{"compound": "La2NdGa3Al2O12", "space_group": "I41/acd", "method": "hybrid DFT (HSE06)", "remark": "4f levels left out", "calculated bandgap energy [eV]": 5.09}
{"compound": "rhombohedral BaCeO3", "space_group": "R-3c", "experiment": "BaCeO3 (Pnma): optical gap = 3.1 eV (powder, onset of absorption edge, air-annealed, optical transmission)", "method": "hybrid DFT (HSE06)", "calculated min. direct gap [eV]": 4.13}
{"compound": "LiCuH₂", "space_group": "R3̄m, No. 166", "method": "DFT (r2SCAN)", "magnetic moment [Bohr magnetons per atom]": 0.00}
{"compound": "Li4Ag2PoTe2", "space_group": "P-3m1", "system": "gap: G0W0, wavelength: 248, period: 100, width: 30, height: 150", "method": "Meep, on r2SCAN+D4 with the gap of G₀W₀@r2SCAN", "wire-grid polarizer extinction ratio at 248 nm [dB]": 51.0, "wire-grid transmission for the passed polarisation at 248 nm [%]": 40}
{"compound": "LaRu₂IrB₂", "space_group": "Cmmm, No. 65", "method": "DFT (r2SCAN)", "modulus of rigidity (G) [GPa]": 119, "modulus of elasticity in tension [GPa]": 304}
{"compound": "Ru₂AlGe (110) surface", "space_group": "Fm3̄m, No. 225", "method": "DFT (r2SCAN)", "work function [eV]": 4.72}
{"compound": "Ba8Be24O31", "space_group": "C2", "method": "DFT (r2SCAN)", "magnetic moment [Bohr magnetons per atom]": 0.00}
{"compound": "Zn₂SnN₃", "space_group": "Cmc2₁, No. 36", "method": "r2SCAN+rVV10", "crystallographic density D_x [g/cc]": 6.33, "ΔE vs. competing phases [meV/atom]": 186, "atomisation energy per atom [eV per atom]": 3.45, "electronic density of states at the Fermi level N(E_F) [per eV per atom]": 0.43}
{"compound": "BaThP₂", "space_group": "R3̄m, No. 166", "system": "temperature: 300", "method": "DFT (r2SCAN)", "lattice contribution to the thermal conductivity at 300 K, maximized over direction (Boltzmann equation, r2SCAN functional) [W/m·K]": 7.60, "κ_L (avg., isotopically pure, 300 K, r2SCAN-BTE) [W/m·K]": 7.01, "relative weight of four-phonon processes in the scattering of heat-conducting phonons at 300 K (r2SCAN Boltzmann transport) [%]": 5.9, "κ-weighted median phonon MFP (r2SCAN, BTE, 300 K) [nm]": 73.3, "lattice contribution to the thermal conductivity along a at 300 K (Boltzmann transport, r2SCAN functional) [W/m·K]": 7.60, "lattice thermal conductivity along the b axis at 300 K (BTE, r2SCAN) [W/m·K]": 7.60}
{"compound": "La₃B₁₅H₂", "space_group": "I4/mmm, No. 139", "method": "DFT (r2SCAN)", "bulk modulus K [GPa]": 145}
{"compound": "AgInSiSe₄", "space_group": "I4̄, No. 82", "method": "r2SCAN+rVV10", "mean atomic volume [Å3/atom]": 25.4}
{"compound": "Y₄C₇", "space_group": "P2₁/c, No. 14", "method": "DFT (r2SCAN)", "κ-weighted median phonon MFP (r2SCAN, BTE, 300 K) [nm]": 41.6, "relative weight of four-phonon processes in the scattering of heat-conducting phonons at 300 K (r2SCAN Boltzmann transport) [%]": 5.9}